At the PBEsol ΔSCF on r2SCAN+rVV10 geometries level, a surface Si atom (bonded to H and 3 Si; 0.3 Å below the adsorbate-free surface's top heavy atom) beside reacted H2S (split into SH (on Si) and H (on Si)) on adsorbate-free Si(100) with buckled Si-Si dimers in a p(2×2) arrangement (coverage 0.85 per nm²) (remark: its lab check passed, but had no case like this; other products may be lower) shows a core-level Si 2p3/2 binding energy (from the vacuum level of the adsorbate-free surface, calibrated to one measured line) of 104.63 eV and a core-level Si 2p3/2 binding-energy shift (relative to the substrate's own line) of 0.29 eV.